{"compound": "EtI adsorbed on Ru(0001), with a quarter layer of O in hcp hollows (2×2)", "system": "coverage 0.99 per nm², intact", "method": "vdW-DF2", "shortest I-Ru bond length between adsorbate and surface [Å]": 2.92}